DFT results

crystal  space group  case  theory  remark  calculated smallest direct gap [eV]  lab value
Cl2IK3  P-6m2  in the Tl3Cl2I lattice  HSE06@PBE  -  4.266  -
Al5B2P7  Imm2  -  mBJ  -  1.652  -
CaCdI4  C2/m  -  r2SCAN  -  2.923  -
Mg2SnGeO6  R3  at 2 GPa  r²SCAN+D3(BJ)  -  4.133  -
BeS2Zn  R3m  +3% equibiaxial strain in (0001), other strain components zero  HSE06+D3(BJ)  -  4.362  -
SnBiSbTe4  -  sheet, +3% uniaxial strain in its plane, at right angles to a shortest lattice vector  HSE06@PBE  -  1.030  -
PtZrS4  -  sheet  r²SCAN+rVV10  -  1.468  -
PbAl2HfO6  R32  -  r2SCAN  -  3.624  -
Mo4SSe7  P3m1  -1.2% equibiaxial strain in (0001)  HSE06@PBE  -  1.743  -
rock salt calcium monosulfide  -  pressure: 6 GPa  HSE06  -  4.388  CaS (NaCl type, Fm-3m) at ambient pressure: smallest direct gap 5.34 eV (single crystal, 2 K, direct gap at X point)
B1 caesium fluoride  -  pressure: 1 GPa  r²SCAN+rVV10  -  6.018  -
C  Fd-3m  -  LDA  -  5.613  smallest direct gap 7.3 eV (diamond, 298 K)
Sb2Se2SnTe2  -  atomically thin sheet  HSE06@PBE  -  0.849  -
4H-zinc monosulfide  -  P63mc configuration 1 prior to optimization  PBE0  -  4.206  band gap 3.85 eV (4H)
GaGeSbTe4  -  atomically thin sheet, +2.4% in-plane biaxial strain  RPBE+SOC  doubtful: the gap is so narrow that the bands may be crossed or inverted  0.462  -
α-GeTe  R3m  +3% biaxial strain in the (0001) plane, other dimensions held  PBEsol  -  0.619  -